Computed values

crystal  symmetry  system  theory  remark  result
Bi2O2(SO4)  C2/c  interstitial Bi, in the growth that favours it most  r2SCAN with HSE06 band edges  -  formation energy with Fermi level in mid gap 4.77 eV
KBi4F13  I-4  interstitial F  DD-RSH-CAM  -  transition level above valence band (+1/0) 2.36 eV; transition level below conduction band (+1/0) 6.28 eV; transition level above valence band (0/-1) 2.81 eV; transition level below conduction band (0/-1) 5.84 eV
tetragonal Mg₄CdS₅  I4̄m2  Cr atom occupying a Mg lattice site, Wyck. 4e, frac. coords [0, 0, 0.4]  r2SCAN with HSE06 band edges  -  unpaired electrons (charge +2) 2; unpaired electrons (charge +1) 3; unpaired electrons (charge 0) 4; unpaired electrons (charge -1) 5
rhombohedral MgZnSeS  R3m  missing S atom  DD-RSH-CAM  further charges may be stable  transition level above valence band (+2/0) 1.90 eV; transition level below conduction band (+2/0) 1.96 eV; transition level above valence band (0/-1) 3.76 eV; transition level below conduction band (0/-1) 0.10 eV
Co2Pt3  I4/mmm  (101) surface, ending in Co over Pt  r2SCAN meta-GGA  -  surface energy 2.13 J/m²
wurtzite GaN  P63mc  Fe on Ga's site  DD-RSH-CAM  -  emission width at 300 K (hole capture at charge -1) 0.55 eV
hexagonal Cs₃In₂Br₉(101̄1)  P6₃/mmc  terminated by Br (out of CsBr), with Cs (out of CsBr) and Cs₂Br₆ beneath  r2SCAN+rVV10  -  filled surface states above valence top 0.22 eV; tensile surface stress averaged over directions 0.0 N/m
CoSnBr6  C2/c  -  r2SCAN+U+rVV10  -  theoretical band gap 2.16 eV
triclinic Li₂CuW₂O₈(122̄)  P1̄  terminated by O (out of LiO₄), with LiO₄, CuW₂, LiO₃ (out of LiO₄) and LiO₄ beneath  r2SCAN meta-GGA  -  surface energy 0.92 J/m²
monoclinic SrGeO₃(100)  P2₁/c  O-terminated, with Sr beneath  r2SCAN meta-GGA  -  outer atoms move out from slab middle (O) -0.06 Å
orthorhombic GeAsTe  Pnna  -  r2SCAN+rVV10  -  exfoliation energy 16.6 meV/Å²; exfoliation energy 76 meV/atom; layer ionisation energy 5.38 eV
CdGeN2  Pna21  Sb on Ge's site, in equilibrium with the phases into which the crystal would decompose  r2SCAN with HSE06 band edges  -  formation energy with Fermi level at valence band top (charge +1) -0.11 eV; formation energy with Fermi level at valence band top (charge 0) 2.14 eV
In2CrTiF8  P-1  (1-11) surface, ending in half a plane of In2F2 over F, F, F, CrTi, F, F, F and In2F2  r2SCAN+U+rVV10  -  surface energy 0.53 J/m²
Hg(OH)F  P212121  (100) surface, ending in H over O, F and 2 Hg, from the bulk band edges  HSE06 hybrid DFT  -  ionization potential 7.66 eV
orthorhombic Ca₃InP₃  Pnma  In antisite on the P site, Wyckoff 4c, x = 0.05, y = 0.25, z = 0.37, in the chemical potential limit that most favors the defect  r2SCAN with HSE06 band edges  -  formation energy with Fermi level in mid gap 1.91 eV
NiₓFe₁₋ₓTa₂O₆ (x = 0.5)  P4₂/mnm  configurationally random alloy  r2SCAN+U  -  energy of formation -2.83 eV per atom